Simulation summary

Cu6Sn5 (100) [C2/c] on top of SiO2 (100) [I-42d] was studied in r2SCAN+rVV10 (remark: this method failed a lab check: work of separation), where its ideal work of separation equals 0.70 J m-2. a TiN (001)/MoN-terminated MoN (11−20) (δ-MoN type) stack was studied in r2SCAN+rVV10 (remark: the work of adhesion missed its lab check), where its ideal work of separation equals 3.21 J m-2, its W_ad (capped at 2γ_metal) equals 2.88 J m-2 and its contact angle equals 0 deg. Within r2SCAN+rVV10, Al(001) on TiO2(110) (rutile structure) (remark: this method failed its lab check) is found to have an ideal work of separation of 1.34 J m-2, a W_ad (capped at 2γ_metal) of 1.34 J m-2 and a contact angle of 83 deg. P3121 BiPO4(10-10) on F-43m AlAs(110) was studied in r2SCAN+rVV10, where its ideal work of separation equals 1.14 J m-2 and its interface dipole potential step ΔV equals -0.09 eV. Au (110) [Fm-3m] on top of Y3Al5O12 (110) [Ia-3d] was studied in r2SCAN+rVV10 (remark: this method failed a lab check: work of separation), where its ideal work of separation equals 1.02 J m-2. FeCo (110) [Pm-3m] on top of Pb2ZrTiO6 (100) [I4mm] [perovskite (110)] was studied in r2SCAN+rVV10 (remark: this method failed a lab check: work of separation), where its ideal work of separation equals 1.75 J m-2. Within r2SCAN+rVV10, NbAs (001) [I41md] on top of Sc2O3 (100) [Ia-3] (remark: this method failed a lab check: work of separation) is found to have an ideal work of separation of 0.91 J m-2. Within r2SCAN+rVV10, ZrW2 (100) [Fd-3m] on top of NbP (001) [I41md] (remark: the work of separation and contact potential missed their lab checks) is found to have an ideal work of separation of 4.01 J m-2 and a contact potential of -0.43 eV. NaInSe2 (10-14) [R-3m] on top of Cu3TaSe4 (100) [P-43m] was studied in r2SCAN+rVV10, where its ideal work of separation equals 0.54 J m-2 and its interface dipole potential step ΔV equals -0.74 eV. Ca2Sn (100) [Pnma] on top of SiO2 (001) [I-42d] was studied in r2SCAN+rVV10, where its ideal work of separation equals 1.33 J m-2 and its interface dipole potential step ΔV equals -0.46 eV. Within r2SCAN+rVV10, P-3m1 SrMg2N2(0001) on 4H SiC(0001)A is found to have an ideal work of separation of 2.47 J m-2, a shortest interatomic distance across the interface of 1.20 angstrom and an interface dipole potential step ΔV of -4.52 eV. W2C (010) [Pbcn] on top of PrCd (111) [Pm-3m] was studied in r2SCAN+rVV10, where its ideal work of separation equals 3.42 J m-2, its shortest interatomic distance across the interface equals 2.55 angstrom and its contact potential equals 1.87 eV. ScPd3 (110) [Pm-3m] on top of MgAl2O4 (110) [Fd-3m] was studied in r2SCAN+rVV10 (remark: this method failed a lab check: work of separation), where its ideal work of separation equals 1.86 J m-2. Zr (10-10) [P63/mmc] on top of Ni3Sn4 (100) [C2/m] was studied in r2SCAN+rVV10 (remark: the work of separation and contact potential missed their lab checks), where its ideal work of separation equals 3.66 J m-2 and its contact potential equals -0.52 eV. Within r2SCAN+rVV10, FePt (101) [P4/mmm] on top of SiC2N4 (111) [Pn-3m] (remark: this method failed a lab check: work of separation) is found to have an ideal work of separation of 0.90 J m-2. Cu3VS4 (100) [P-43m] on top of TiO2 (112) [I41/amd] was studied in r2SCAN+rVV10, where its ideal work of separation equals 0.40 J m-2. Within r2SCAN+rVV10, P-43m Cu3VSe4(110) on Fd-3m ZnAl2O4(110) is found to have an ideal work of separation of 0.87 J m-2 and an interface dipole potential step ΔV of 1.20 eV. Sr4P2O (001) [I4/mmm] on top of GeO2 (10-11) [P3121] was studied in r2SCAN+rVV10, where its ideal work of separation equals 1.49 J m-2 and its interface dipole potential step ΔV equals -1.59 eV. Within r2SCAN+rVV10, P3221 SiO2(01-11) on Ia-3 In2O3(100) is found to have an ideal work of separation of 1.59 J m-2 and an interface dipole potential step ΔV of -1.69 eV. Within r2SCAN+rVV10, Pd2Si (11-21) [P-62m] on top of Si2N2O (100) [Cmc21] (remark: this method failed a lab check: work of separation) is found to have an ideal work of separation of 1.92 J m-2. NbP (001) [I41md] on top of MgWO4 (010) [P2/c] was studied in r2SCAN+rVV10 (remark: this method failed a lab check: work of separation), where its ideal work of separation equals 0.66 J m-2. Within r2SCAN+rVV10, Ta5B6 (010) [Cmmm] on top of TaNi2 (001) [I4/mmm] is found to have an ideal work of separation of 6.17 J m-2 and a contact potential of 0.12 eV. Within r2SCAN+rVV10, I41md TaP(001) on P4/nmm BiOF(001) (remark: this method failed a lab check: work of separation) is found to have an ideal work of separation of 0.42 J m-2. Cu3NbS4 (100) [P-43m] on top of Zn3P2 (001) [P42/nmc] was studied in r2SCAN+rVV10, where its ideal work of separation equals 0.60 J m-2 and its interface dipole potential step ΔV equals 0.34 eV. Cu2GeTe3 (121) [Imm2] on top of GaPO4 (10-10) [P3121] was studied in r2SCAN+rVV10 (remark: this method failed a lab check: work of separation), where its ideal work of separation equals 0.38 J m-2. TeO2 (101) [P41212] on top of SiC2N4 (100) [Pn-3m] was studied in r2SCAN+rVV10, where its ideal work of separation equals 0.46 J m-2 and its interface dipole potential step ΔV equals -0.74 eV. Within r2SCAN+rVV10, LiPd (10-10) [P-6m2] on top of PdCu3 (100) [Pm-3m] (remark: the work of separation and contact potential missed their lab checks) is found to have an ideal work of separation of 2.77 J m-2 and a contact potential of -1.51 eV. Within r2SCAN+rVV10, a Ga (010)/LiAlO2 (100) (γ-LiAlO2 type) stack (remark: this method failed a lab check: a work of adhesion's change between two substrates) is found to have an ideal work of separation of 0.70 J m-2 and a W_ad (capped at 2γ_metal) of 0.70 J m-2. I41md NbAs(001) on P-3m1 HfTe2(0001) was studied in r2SCAN+rVV10 (remark: the work of separation and contact potential missed their lab checks), where its ideal work of separation equals 0.39 J m-2, its shortest interatomic distance across the interface equals 3.57 angstrom and its contact potential equals -0.39 eV. Within r2SCAN+rVV10, AuSn4 (001) [Ccce] on top of Si (111) [Fd-3m] (remark: this method failed a lab check: work of separation) is found to have an ideal work of separation of 1.80 J m-2. Within r2SCAN+rVV10, Pd7Se4 (010) [P21212] on top of MgTe2 (100) [Pa-3] (remark: this method failed a lab check: work of separation) is found to have an ideal work of separation of 0.90 J m-2. Within r2SCAN+rVV10, W5Si3 (110) [I4/mcm] on top of SiO2 (01-11) [P3221] (remark: this method failed a lab check: work of separation) is found to have an ideal work of separation of 1.74 J m-2.